First-principles data

the gas-phase DEA reaction MoSF<sub>2</sub> + e⁻ → MoF<sub>2</sub> + S⁻ was studied in PBE0-D3(BJ)//ωB97X-D3(BJ) (remark: not checked against measurements), where its thermodynamic threshold energy at 0 K equals 2.51 eV.

Within ωB97M-V//ωB97X-D3(BJ), the gas-phase dissociative electron attachment e⁻ + i-C3F7CN → i-C3F7 + CN⁻ (parent molecule: heptafluoroisobutyronitrile) (remark: not checked against measurements) is found to have a thermodynamic threshold energy at 0 K of 0.73 eV.

Within B2GP-PLYP-D3(BJ)//ωB97X-D3(BJ), the gas-phase dissociative ionization e⁻ + MgCp2 → MgCp + Cp⁺ + 2 e⁻ (remark: not checked against measurements) is found to have a thermodynamic threshold energy at 0 K of 11.66 eV.

Within B2GP-PLYP-D3(BJ)//ωB97X-D3(BJ), the gas-phase dissociative electron attachment e⁻ + Ge(O)Me2 → GeMe2 + O⁻ (remark: not checked against measurements; a structure keeps a stray imaginary mode) is found to have a thermodynamic threshold energy at 0 K of 3.46 eV.

Within B2GP-PLYP-D3(BJ)//ωB97X-D3(BJ), the gas-phase ion-pair formation e⁻ + Sn(OH)(acac) → Sn(OH)⁺ + acac⁻ + e⁻ (acac: acetylacetonato) (remark: not checked against measurements) is found to have a thermodynamic threshold energy at 0 K of 7.91 eV.

the gas-phase dissociative electron attachment e⁻ + Si(OH)(OtBu)2 → Si(OH)(OtBu) + OtBu⁻ was studied in r²SCAN-D4//ωB97X-D3(BJ) (remark: not checked against measurements), where its thermodynamic threshold energy at 0 K equals 1.33 eV.

Within B2GP-PLYP-D3(BJ)//ωB97X-D3(BJ), the gas-phase DEA reaction SiFCl<sub>2</sub>I + e⁻ → SiFClI⁻ + Cl (remark: not checked against measurements) is found to have a thermodynamic threshold energy at 0 K of 1.68 eV.

the gas-phase dissociative electron attachment e⁻ + IrCp(CO)(CNMe) → Ir(CO)(CNMe) + Cp⁻ (CNMe: methyl isocyanide) was studied in ωB97M-V//ωB97X-D3(BJ) (remark: not checked against measurements), where its thermodynamic threshold energy at 0 K equals 1.97 eV.

Within CCSD(T)//ωB97X-D3(BJ), the gas-phase ion-pair formation e⁻ + SnMe2(vinyl) → SnMe(vinyl)⁺ + CH3⁻ + e⁻ (remark: not checked against measurements) is found to have a thermodynamic threshold energy at 0 K of 9.32 eV.

the gas-phase ion-pair formation e⁻ + RuFCl → RuCl⁺ + F⁻ + e⁻ was studied in r²SCAN-D4//ωB97X-D3(BJ) (remark: not checked against measurements), where its thermodynamic threshold energy at 0 K equals 9.89 eV.

the gas-phase ion-pair formation e⁻ + Si(NMe2)3(OH) → Si(NMe2)2(OH)⁺ + NMe2⁻ + e⁻ was studied in PBE0-D3(BJ)//ωB97X-D3(BJ) (remark: not checked against measurements), where its thermodynamic threshold energy at 0 K equals 9.13 eV.

Within CCSD(T)//ωB97X-D3(BJ), the gas-phase ion-pair formation e⁻ + GaMe(vinyl) → GaMe⁺ + C2H3⁻ + e⁻ (remark: not checked against measurements) is found to have a thermodynamic threshold energy at 0 K of 8.95 eV.

Within PBE0-D3(BJ)//ωB97X-D3(BJ), the gas-phase dissociative electron attachment e⁻ + WCl5(SMe2) → WCl4(SMe2) + Cl⁻ (remark: not checked against measurements) is found to have a thermodynamic threshold energy at 0 K of -0.86 eV.

Within ωB97M-V//ωB97X-D3(BJ), the gas-phase dissociative ionization e⁻ + Nb(NtBu)Cl → Nb(NtBu)⁺ + Cl + 2 e⁻ (remark: not checked against measurements) is found to have a thermodynamic threshold energy at 0 K of 11.06 eV.

the gas-phase dissociative electron attachment e⁻ + Te(OMe) → Te⁻ + OCH3 was studied in r²SCAN-D4//ωB97X-D3(BJ) (remark: not checked against measurements), where its thermodynamic threshold energy at 0 K equals 0.09 eV.

the gas-phase electron-impact dissociative ionization GaCl(NH<sub>2</sub>)<sub>2</sub> + e⁻ → Cl⁺ + Ga(NH<sub>2</sub>)<sub>2</sub> + 2e⁻ was studied in r²SCAN-D4//ωB97X-D3(BJ) (remark: not checked against measurements), where its thermodynamic threshold energy at 0 K equals 17.53 eV.

Within ωB97M-V//ωB97X-D3(BJ), the gas-phase dissociative ionization e⁻ + GeCl3(dmp) → GeCl3 + dmp⁺ (rearranged) + 2 e⁻ (dmp: 3-dimethylaminopropyl) (remark: not checked against measurements) is found to have a thermodynamic threshold energy at 0 K of 8.35 eV.

the gas-phase dissociative ionization e⁻ + InMe(tBu) → InMe + tBu⁺ + 2 e⁻ was studied in CCSD(T)//ωB97X-D3(BJ) (remark: not checked against measurements), where its thermodynamic threshold energy at 0 K equals 7.49 eV.

the Ge(SiH<sub>3</sub>)<sub>2</sub>⁻ + SiH<sub>3</sub> channel of dissociative attachment to Ge(SiH<sub>3</sub>)<sub>3</sub> in the gas phase was studied in PBE0-D3(BJ)//ωB97X-D3(BJ) (remark: not checked against measurements), where its thermodynamic threshold energy at 0 K equals 0.37 eV.

H-atom loss on electron ionization of gaseous CHFI<sub>2</sub> (products: CFI<sub>2</sub>⁺ + H + 2 e⁻) was studied in ωB97M-V//ωB97X-D3(BJ), where its thermodynamic threshold energy at 0 K equals 11.68 eV.

Within ωB97M-V//ωB97X-D3(BJ), the SO<sub>2</sub>⁺ + OH⁻ channel in the electron-impact ion-pair dissociation of gas-phase SO<sub>2</sub>(OH) (remark: not checked against measurements) is found to have a thermodynamic threshold energy at 0 K of 11.78 eV.

the gas-phase DEA reaction CClBrI + e⁻ → CClBr + I⁻ was studied in CCSD(T)//ωB97X-D3(BJ) (remark: not checked against measurements), where its thermodynamic threshold energy at 0 K equals -1.36 eV.

Within r²SCAN-D4//ωB97X-D3(BJ), dissociative electron capture by Ca(O<sub>2</sub>CH) to form Ca + O<sub>2</sub>CH⁻ in the gas phase (remark: not checked against measurements) is found to have a thermodynamic threshold energy at 0 K of 1.61 eV.

the gas-phase dissociative ionization e⁻ + SiMe2(OH) → SiMe(OH)⁺ + CH3 + 2 e⁻ was studied in ωB97M-V//ωB97X-D3(BJ) (remark: not checked against measurements), where its thermodynamic threshold energy at 0 K equals 10.27 eV.

Within ωB97M-V//ωB97X-D3(BJ), the gas-phase dissociative electron attachment e⁻ + TaH2Cl → TaHCl + H⁻ (remark: not checked against measurements; a ground state's spin is unsure) is found to have a thermodynamic threshold energy at 0 K of 2.51 eV.

the gas-phase dissociative ionization e⁻ + PdO2 → PdO + O⁺ + 2 e⁻ was studied in ωB97M-V//ωB97X-D3(BJ) (remark: not checked against measurements; a ground state's spin is unsure; spin-contaminated), where its thermodynamic threshold energy at 0 K equals 16.07 eV.

Within r²SCAN-D4//ωB97X-D3(BJ), the gas-phase DEA reaction CH<sub>2</sub>F<sub>2</sub> + e⁻ → CHF<sub>2</sub>⁻ + H (remark: not checked against measurements) is found to have a thermodynamic threshold energy at 0 K of 3.59 eV.

the ionizing electron–Fe(CO)<sub>4</sub> collision producing Fe(CO)<sub>3</sub> + CO⁺ + 2e in the gas phase was studied in CCSD(T)//ωB97X-D3(BJ) (remark: not checked against measurements; a ground state's spin is unsure; spin-contaminated), where its thermodynamic threshold energy at 0 K equals 15.60 eV.

the gas-phase DEA reaction SiF<sub>2</sub> + e⁻ → SiF + F⁻ was studied in CCSD(T)//ωB97X-D3(BJ) (remark: not checked against measurements), where its thermodynamic threshold energy at 0 K equals 3.28 eV.

Within ωB97M-V//ωB97X-D3(BJ), the gas-phase dissociative ionization e⁻ + AlH(NEt2) → Al(NEt2) + H⁺ + 2 e⁻ (remark: not checked against measurements) is found to have a thermodynamic threshold energy at 0 K of 15.07 eV.

Within r²SCAN-D4//ωB97X-D3(BJ), the gas-phase dissociative electron attachment e⁻ + Cu(OMe)2 → Cu(OMe)⁻ + OCH3 (remark: not checked against measurements; the double hybrid and the other functionals disagree) is found to have a thermodynamic threshold energy at 0 K of 1.78 eV.

Within B2GP-PLYP-D3(BJ)//ωB97X-D3(BJ), the gas-phase ion-pair formation e⁻ + MoPhF5 → MoPhF4⁺ (rearranged) + F⁻ + e⁻ (remark: not checked against measurements; a ground state's spin is unsure) is found to have a thermodynamic threshold energy at 0 K of 8.49 eV.